DFT results

## Ni2BaSi2 [Cmcm], pair: Ni Si
PET-OMATPES, in a cluster expansion on structures that the potential relaxed and DFT didn't results
remark: or higher
disordering temperature T_dis (MLIP-CE): 4000 K
onset temperature of the fully disordered phase (ML-potential cluster expansion): 4000 K